First-principles data

Formula	Space group	Case	Method	Remark	Result
gamma2′-AuCd	-	orientation-averaged, single crystal, diffuse surface scattering (p = 0)	RPBE + a Boltzmann size-effect model	not checked against measurements; its bulk resistivity comes from a calculation that missed its lab check	electrical resistivity as a 5 nm thin film at 295 K 19.7 μΩ cm; electrical resistivity as a 10 nm thin film at 295 K 15.2 μΩ cm; electrical resistivity as a 20 nm thin film at 295 K 12.8 μΩ cm; electrical resistivity as a 50 nm thin film at 295 K 11.4 μΩ cm
InGaZnO4 (amorphous, low density, 5.24 g/cm³)	-	O atom (bonded to 1 In, 2 Ga and 1 Zn; 2.86 Å from the defect) at interstitial H (charge -1; as H on metal; nearest metals In at 1.8 Å, Zn at 2.7 Å, Zn at 2.7 Å, Ga at 2.9 Å and Ga at 3.3 Å)	HSE06 on r²SCAN geometries	such values missed their lab check; a learned potential made the glass; usually not the lowest form at this charge	¹⁷O QCC (C_Q) 3.99 MHz
Lu-substituted Ga0.75Sc0.25N in the layered hexagonal phase, kept flat, with Lu at 2.08% cation-site occupancy	-	cell and ions relaxed to zero stress, single Ga35Sc12LuN48 SQS cell	HSE06 on r²SCAN+rVV10 geometries	this method missed its lab check	theoretical VBM–CBM gap (counting any defect levels) 2.73 eV
the (20-27)[1-210] symmetric tilt grain boundary in hcp Ru	-	-	DFT (PBEsol)	the same calculation in r2SCAN missed its lab check; a lower structure may exist	γGB 1.731 J/m²
polar o-HfO2 with 3.12% of the cations replaced by Ca and 1.56% of the O sites left vacant as compensation	-	lattice-matched to the polar phase's (111) plane under +3% biaxial strain, own minimum-energy orientation, cation disorder from a single Hf31CaO63 SQS	DFT (r2SCAN)	not checked against measurements	theoretical VBM–CBM gap (counting any defect levels) 4.22 eV
layer of surface-bound N atoms on (021)-oriented ZrSi2 with silicon termination (unit cell with c < a < b)	-	surface cell area 0.92 nm²	rev-vdW-DF2	not checked against measurements; the surface itself rearranges	integral formation energy per adsorbate at 17.5 nm⁻², referred to gaseous N2 -1.07 eV; integral formation energy per adsorbate at 18.6 nm⁻², referred to gaseous N2 -1.06 eV
interstitial F atom in the subsurface layers of the Al/Ni-terminated NiAl(110) slab	-	F coverage of 1.4 atoms/nm², most favorable site 2.15 to 4.3 Å beneath the surface	r²SCAN+rVV10 on rescaled rev-vdW-DF2 geometries	the same calculation in rev-vdW-DF2 missed its lab check on pure metals; reference state: has an imaginary mode, so a lower structure may lie near	energy relative to adsorbed F 3.65 eV
the second transition state in the aqueous cleavage of the Si-Cl bond of Si(OSiH3)3-Cl (a cluster model of SiO2 with leftover Cl) by acid hydrolysis with H3O⁺	-	3 further explicit waters, etchant at 1 mol/L, associative path; at this point: Si-Cl breaks and H transfer	B3LYP-D4/C-PCM	-	Si-Cl bond distance (bond to the leaving group) 2.613 Å; unsigned wavenumber of the imaginary mode 44 cm⁻¹
gaseous SbOBr⁺	-	doublet, cation of: bromooxoantimony	ωB97X-D3(BJ)	-	zero-point energy 0.070 eV
gaseous BMeEt	-	name: ethyl(methyl)boron	r²SCAN-D4//ωB97X-D3(BJ)	-	ionization energy (adiabatic) 6.04 eV
a-Al2O3 (7.2 OH/nm²)	-	pentakis(dimethylamido)tantalum adsorbed, 1.11 nm² supercell	r²SCAN+rVV10	not checked against measurements; crowded by its periodic images; includes a rearrangement of the surface; one patch of a glass that a learned potential made; the slab has a lower form	adsorption energy for molecular (undissociated) adsorption, negative if favourable -1.66 eV
alpha-cristobalite SiO2(101) with 4.9 surface NH2 sites/nm²	-	reaction NH2* + aniline → NHPh* + NH3, 1.63 nm² supercell	r²SCAN+rVV10	not checked against measurements; the slab has a lower form; the surface is metastable, as it has a lower form	reaction energy from the separated reactants to the adsorbed products -0.69 eV; ΔEr for non-interacting reactants going to non-interacting products -0.25 eV; desorption energy E_des of the gas-phase product 0.44 eV
Ta in place of one Al atom 4.0 Å below the Al-terminated Al3Ti(110) surface	-	-	rev-vdW-DF2	-	vertical offset of Ta above the highest atoms of the clean substrate -3.94 Å; shift of Ta from its lattice site 0.03 Å; shortest d(Ta–Ti) 2.76 Å; shortest d(Ta–Al) 2.85 Å; q_Bader(Ta) -0.55 e; greatest distance moved by a host atom 0.12 Å
gaseous Si2H5⁺	-	singlet, cation of: disilanyl radical	ωB97X-D3(BJ)	-	distance between the central Si atom and a coordinating H atom 1.475 Å; R_Si–Si 2.353 Å; H-Si-H angle (at the central atom) 112 degrees; H-Si-Si angle (at the central atom) 124 degrees
an O vacancy holding two H in amorphous In-Zn oxide (In:Zn = 5:1)	-	mean over sites	HISS	a learned potential made the glass; not checked against measurements	ΔE‡ of the lowest-barrier H hop among metals, defect charge 0 0.76 eV
gaseous TiCpMe	-	name: (cyclopentadienyl)(methyl)titanium	ωB97M-V//ωB97X-D3(BJ)	-	2S+1 (ground state) 3
Si (elemental silicon)	-	Bi_Si–Si_i pair, charge +1, atom: Bi with 4 Si at 2.62 to 2.66 Å, part of the defect	HSE06 ΔSCF on r²SCAN geometries	such values missed their lab check, which had only other elements; one k-point can split like atoms by about 0.3 eV; the frozen core may make Bi's shifts too large	Bi 4f core-level shift with respect to Bi_Si in the +1 charge state -0.28 eV
Al-substituted rutile TiO2 (8-f.u. supercell, 2 Al_Ti, 1 oxygen vacancy)	-	lowest-energy configuration found, (101) film coherently strained to SnO2, space group P1, ideal rutile axes	DFT (PBEsol)	not checked against measurements	unit-cell dimension a 4.755 Å; lattice constant b 4.770 Å; cell parameter along the c axis 2.909 Å; V per formula unit 32.88 Å^3; maximum absolute deviation of the lattice angles α, β, γ from 90° 3.7 degrees
the gas-phase abstraction TiCpCl3 + SiH3 → TiCpCl2 + SiH3Cl	-	-	PW6B95-D3(BJ)//ωB97X-D3(BJ)	the same calculation in ωB97M-V missed its lab check on transition metals' reaction enthalpies	ΔrH(298 K) -113.9 kJ mol⁻¹
gas-phase reaction WCl5 + Si(NH2)4 → W(NH2)Cl4 + SiCl(NH2)3	-	second reactant: a molecular model of an amino group; surface modeled: silicon nitride	ωB97X-D3(BJ)	-	reacting W-Cl bond length in reactant 1 2.30 Å; MBO(W–Cl) for the reacting bond in the first reactant 1.10; Hirshfeld charge q_W in reactant 1 0.51 e; length of the silicon–nitrogen bond that reacts in the second reactant 1.72 Å; Mayer bond order of the second reactant's reacting silicon–nitrogen bond 1.18; charge on the silicon centre in the second reactant by Hirshfeld partitioning 0.46 e
amorphous phase of In-Ga-Zn-O with 5:1:6 cation stoichiometry	-	In atom (bonded to 6 O at 2.14 to 2.26 Å), quenched, defect-free, sample ID 4	LAK on r²SCAN geometries	such values missed their lab check, which had only other elements; a learned potential made the glass	¹¹⁵In quadrupolar coupling constant C_Q 127 MHz
Cl occupying the oxygen site in amorphous 1:1:2 In-Ga-Zn oxide	-	O site with d(O–Zn) = 1.97 Å and d(O–In) = 2.12, 2.17, 2.30 Å in the defect-free cell	DFT (r2SCAN)	a learned potential made the glass; not checked against measurements; one site in one model; includes a lasting rearrangement of the glass	O-vacancy filling reaction energy vs. ½Cl2 (q_empty = 0, q_filled = +1, EF at CBM, favorable below zero) -1.83 eV; O-vacancy filling reaction energy vs. ½Cl2 (q_empty = +2, q_filled = +1, EF at CBM, favorable below zero) -1.20 eV
non-crystalline In-Zn oxide of metal composition In:Zn = 1:3	-	O atom (bonded to 1 In and 3 Zn; 3.82 Å from the defect) at an O vacancy (charge 0; the missing O was bonded to 1 In and 3 Zn; nearest metals Zn at 1.4 Å, Zn at 1.8 Å, In at 2.0 Å, Zn at 2.5 Å and Zn at 3.1 Å)	DFT (r2SCAN)	not checked against measurements; a learned potential made the glass; the structure isn't a minimum in HSE06; with the core hole its sign may differ	initial-state ΔBE(O 1s) vs. the O mean in the defect-free film -0.17 eV; change in the atom's initial-state O 1s binding energy on introducing the defect -0.16 eV
bare (100) face of TiN	-	bis(ethylbenzene)molybdenum adsorbed on a full inhibitor layer of bis(dimethylamino)dimethylsilane (bound by SiMe2(NMe2)2 → SiC4H12N* + C2H6N*; 1.1 per nm²), less one molecule per cell,, 1.78 nm² supercell	r²SCAN+rVV10	-	d(C_ads–Ti_surf), shortest 2.38 Å; d(H_ads–Ti_surf), shortest 1.88 Å; d(Mo_ads–N_surf), shortest 2.17 Å; z-position of the precursor Mo relative to the top heavy atom of the undisturbed layer -0.8 Å; Bader charge of the adsorbate -0.29 e
N occupying the oxygen site in amorphous 1:3:2 In-Ga-Zn oxide	-	-	HSE06 (relaxed in HSE06)	a learned potential made the glass; not checked against measurements, and a related check on crystals missed	SD of the (+1/-1) CTL over sites 0.19 eV; SD of the (+1/0) CTL over sites 0.45 eV; SD of the (0/-1) CTL over sites 0.29 eV; RMS deviation of E(+1/-1) − EV from its site average 0.16 eV; RMS deviation of E(+1/0) − EV from its site average 0.44 eV; RMS deviation of E(0/-1) − EV from its site average 0.31 eV
La3Al11	Immm	r2SCAN structure, axes a < b < c	r²SCAN + spin-orbit coupling	-	(ρ₀λ)_a, constant mean free path 27.5 ×10⁻¹⁶ Ω m²; (ρ₀λ)_b, constant mean free path 25.2 ×10⁻¹⁶ Ω m²; resistivity–mean free path product for transport along c, constant-λ approximation 25.3 ×10⁻¹⁶ Ω m²; resistivity scaling figure of merit ρλ (constant-λ approximation, from orientation-averaged σ) 25.9 ×10⁻¹⁶ Ω m²
tetragonal zirconium(IV) oxide	-	Ir_Zr	hybrid DFT (HSE06)	-	Ir–O nearest-neighbour bond length for charge -3 2.00 Å; off-center distance of the Ir dopant, charge state -3 1.26 Å
gas-phase ion-pair formation e⁻ + AlMe(SiMe3) → Al(SiMe3)⁺ + CH3⁻ + e⁻	-	-	r²SCAN-D4//ωB97X-D3(BJ)	not checked against measurements	thermochemical onset at 0 K 8.82 eV
a-Ta2O5 (4.7 OH/nm²)	-	(1-ethyl-1,4-cyclohexadiene)(ethylbenzene)ruthenium adsorbed, 1.27 nm² supercell	r²SCAN+rVV10	one patch of a glass that a learned potential made; the slab has a lower form	d(Ru_ads–H_surf), shortest 2.61 Å; adsorption-induced elongation of the molecule's longest-stretched Ru-C bond 5 %; Bader charge of the adsorbate 0.08 e
organosilicate glass (SiCOH) with two methyl groups to three Si (modelled as Si27C18O45H54)	-	one Ne atom, at one cell's bottleneck, centred 2.07 Å from the nearest atom of the undisturbed glass, closest contact Ne to H 2.48 Å	r²SCAN+rVV10	not checked against measurements; the glass is a bond-switching model	energy barrier for permeation from the gas phase to the highest saddle point on the most favourable path through the glass -0.04 eV; Ea for diffusion (highest transition state on the easiest route through the glass vs. the most stable site) 0.08 eV; change in the permeation barrier due to zero-point motion 0.01 eV
gaseous MoCp(allyl)(CO)2	-	name: (allyl)dicarbonyl(cyclopentadienyl)molybdenum	ωB97X-D3(BJ)	-	zero-point energy 4.770 eV
anatase titanium(IV) oxide	-	Mn_Ti	r²SCAN with HSE06 band edges	less sure for a partly filled d or f shell; the host's gap is unsure; this method missed its lab check	(0/-1) charge transition level above the VBM 2.74 eV; (0/-1) charge transition level below the CBM 0.89 eV